Crystal  Space group  System  experiment  Method  Remark  Result
willemite-II Si3N4  I-43d  carbon on the nitrogen site, 1-in-16 replacement  undoped Si3N4 (amorphous): band gap 5.0 eV (298 K)  PBE0@PBE  doubtful  theoretical largest energy gap near the Fermi level 2.970 eV; total magnetization of the cell 1 μB
BiSbSe2Te  R3m  atomically thin sheet, 1L  -  SCAN  -  CBM depth below vacuum 4.7 eV
fcc Au  -  -  -  GGA-PBE  doubtful: the k-mesh, or the interpolation on it, may be too coarse  DOS within ~0.4 eV of EF 0.356 states/eV per atom
Cd2HgS2Se (11-20) surface  P3m1  6.4 Å thin film  -  GGA-PBE  -  theoretical band gap Eg 1.3 eV
HfWO4 (010) surface  Cmmm  6.9 Å thin film  -  GGA-PBEsol  -  E_vac − EF 3.8 eV
HfZrS3Se  -  atomically thin sheet  -  GGA-PBE  -  CBM depth below vacuum 5.1 eV
Ge2Sb2Te5  Cm  indium on the germanium site (site 2 of 2), 1-in-8 replacement  -  GGA-PBEsol  -  substitution energy E_sub -0.3 eV
KLi3Nb4O12  R3  -  -  MACE-MPA-0 (machine-learned potential)  -  aggregate shear-wave velocity VS 2.794 km s⁻¹; Debye temperature from elastic constants 406.0 K
TiTa (010) surface  Cmmm  9.2 Å thin film  -  GGA-PBEsol  -  mean distance to the closest neighbouring atom 2.701 Å; slab thickness between the outermost nuclei 6.740 Å; minimum interatomic distance 2.699 Å
Al5GaN6  P3m1  carbon on the nitrogen site (site 6 of 6), 1-in-24 replacement  -  GGA-PBEsol  -  cell parameter a 3.130 Å; c 15.13 Å; average distance from the impurity site to the 4 nearest atoms 1.952 Å; volume change per atom 0.773 %
ZrP2 (010) surface  Pnma  7.0 Å thin film  -  GGA-PBEsol  -  E_vac − EF 4.5 eV
CaLi2 (100) surface  I4/mmm  5.7 Å thin film  -  GGA-PBE  doubtful: it includes the strain energy of another functional's geometry  surface energy σ 0.5 J m⁻²